compound & space group & system & method & remark & result & measured \\
\hline
ZrHfSnS6 & P3m1 & - & BEEF-vdW & without LO-TO splitting & top zone-centre optical mode 346 cm-1 & - \\
Au6Sn5 & C2/c & - & PBEsol & - & atomic volume 22.1 Å3/atom & - \\
MgSc2Fe & P4/mmm & (001) biaxial strain, ε = +1% & HSE12 & - & strain energy per atom 1.983 meV per atom; average in-plane stress (tensile positive) 1.669 GPa & - \\
TiNbCu4Al2 & P4/mmm & - & vdW-DF-cx & doubtful & net spin moment 0.08 Bohr magnetons per atom & - \\
Mg2CuGaSe4 & I-4 & - & PBEsol & - & heat of formation -0.82 eV atom⁻¹ & - \\
Au9InSn2 & P-6m2 & - & TPSS & - & theoretical VBM–CBM gap 0.00 eV & - \\
Hf2Pt2GaBi & P-4m2 & - & CAM-B3LYP & - & theoretical minimum direct band gap 3.241 eV & - \\
CaMgMo2N6 & P1 & - & r2SCAN & - & theoretical minimum direct band gap 0.489 eV & - \\
NbW2MoS8 & Pmm2 & - & GFN1-xTB (tight binding) & - & bulk modulus K 58 GPa & - \\
La4AsPTe2 & Pmm2 & (001) biaxial strain, ε = -3% & r2SCAN & - & DOS within ~0.2 eV of E_F 0.321 states/eV per atom; strain energy per atom 22.28 meV per atom; average in-plane stress (tensile positive) -3.967 GPa & - \\
β-Sn & I41/amd & +2.25% shear strain between [110] and [001] & PBEsol & - & DOS within ~0.2 eV of E_F 0.464 states/eV per atom; average Fermi velocity 12.84 10⁵ m/s; strain energy per atom 0.844 meV per atom; τ 0.459 GPa & - \\
ordered Zn4Al0.5Ga0.5 & C2/m & (001) biaxial strain, ε = -1.5% & PBEsol & - & DOS within ~0.2 eV of E_F 0.304 states/eV per atom; average in-plane stress (tensile positive) -1.069 GPa & - \\
LiAgVF6 & P312 & - & vdW-DF-cx & - & theoretical VBM–CBM gap 0.00 eV & - \\
SnPbCd2Br4I4 & P-1 & (100) plane strained biaxially by +2.25%, remaining dimensions unchanged & B3LYP & - & theoretical VBM–CBM gap 3.26 eV & - \\
ZrHg2Sb & I-4m2 & - & r2SCAN & - & bulk modulus K 91 GPa & - \\
YLuAl2O6 & P-3m1 & +1% uniaxial strain along [1-100] & revTPSS & - & atomic volume 11.5 Å3/atom & - \\
MgCdHg2S4 & P4mm & - & BEEF-vdW & - & DOS within ~0.2 eV of E_F 0.304 states/eV per atom & - \\
Sn2Te2Se & Cmc21 & - & PBEsol & - & theoretical VBM–CBM gap 0.00 eV & - \\
Mg3Zn3S4Se2 & P3m1 & - & SCAN & - & theoretical VBM–CBM gap 2.48 eV & - \\
Hf2Ta3N4 & P-3m1 & - & PET-OMat-S (machine-learned potential) & - & elastic constant C44 80.42 GPa; Poisson's ratio from the Hill-averaged bulk and shear moduli 0.355; polycrystalline longitudinal sound velocity 5.133 km s⁻¹; S-wave velocity of the polycrystalline material 2.433 km s⁻¹; Debye temperature from elastic constants 354.9 K & - \\
IrAgCu2Ga4 & P3m1 & in the IrAgCu2Al4 lattice & PBEsol & - & theoretical VBM–CBM gap 0.00 eV & - \\
Ca6SnSiO2 & P4/mmm & - & SevenNet-l3i5 (machine-learned potential) & - & bulk modulus K 61 GPa & - \\
SnZnO2 & P21/m & - & r²SCAN+D3(BJ) & - & m_e* 0.37 m₀ & - \\
HFeOSe & Pm & (010) biaxial strain, ε = -1% & PET-OMat-S (machine-learned potential) & doubtful: it relaxed to a cell whose proportions differ from the given one's by over 8% & strain energy per atom 0.441 meV per atom; average in-plane stress (tensile positive) -0.476 GPa & - \\
MgSnSTe & Amm2 & - & LDA & - & DOS within ~0.2 eV of E_F 0.042 states/eV per atom & - \\
CdZn3Se3Te & Imm2 & - & PBEsol & - & heat of formation -0.55 eV atom⁻¹ & - \\
ZrV2C2 & R-3m & - & PET-OMAD-S (machine-learned potential) & - & lowest zone-center optical phonon frequency (negative if imaginary) 186.7 cm-1 & - \\
Ba2PtNiSe6 & Fm-3m & - & PBEsol+SOC & - & theoretical VBM–CBM gap 0.00 eV & - \\
Zr3PdSi3 & C2/m & (001) biaxial strain, ε = +1.5% & PBEsol & - & DOS within ~0.4 eV of E_F 0.459 states/eV per atom; strain energy per atom 6.918 meV per atom; average in-plane stress (tensile positive) 4.262 GPa & - \\
stannite Cu2HgGeS4 & I-42m & - & HSE12+SOC & - & theoretical VBM–CBM gap 1.61 eV & Cu2HgGeS4 (high-temperature orthorhombic, Pmn21): band gap = 1.6 eV \\
Y3ZnGa2 & I4/mmm & I4/mmm ordering, 67% unlike pairs & MS-B86bl & - & DOS within ~0.4 eV of E_F 0.557 states/eV per atom & - \\
cobalt monoboride & I41/amd & - & HSE06 & - & elastic constant C33 670.6 GPa; elastic constant C44 165.4 GPa; Poisson's ratio from the Hill-averaged bulk and shear moduli 0.278; polycrystalline longitudinal sound velocity 8.558 km s⁻¹; S-wave velocity of the polycrystalline material 4.747 km s⁻¹; Debye temperature from elastic constants 803.4 K & CoB (Pnma): Debye temperature = 696 K (calorimetric, low-temperature specific heat) \\